Formula & Theory & Remark & Allen-Feldman thermal conductivity (100 K) [W/(m K)] & Allen-Feldman thermal conductivity (150 K) [W/(m K)] & Allen-Feldman thermal conductivity (200 K) [W/(m K)] & Allen-Feldman thermal conductivity (250 K) [W/(m K)] & Allen-Feldman thermal conductivity (400 K) [W/(m K)] & Allen-Feldman thermal conductivity (500 K) [W/(m K)] \\
\hline
amorphous indium silicon tin oxide (Si/(In+Si+Sn) = 0.19, Sn/(In+Si+Sn) = 0.06) & r2SCAN+rVV10 & a learned potential made the glass; this method failed its lab check; its conductivities tend to be low & 0.410 & 0.534 & 0.617 & 0.673 & 0.761 & 0.787 \\